{"compound": "LiCa5Zn5Sn", "space_group": "Imm2", "method": "SG4", "remark": "doubtful: the cell and its end members may not have kept one structure", "alloy formation enthalpy from the Immm parent compounds Ca6Zn5Sn and Li6Zn5Sn [meV atom⁻¹]": 24.46}